Simulation summary

Pb substituting for Mn in MnBi2Te4 [R-3m] (1 in 4) was studied in MACE-MPA-0 (machine-learned potential) (remark: doubtful: it includes the strain energy of another functional's geometry), where its substitution energy E_sub equals -0.45 eV.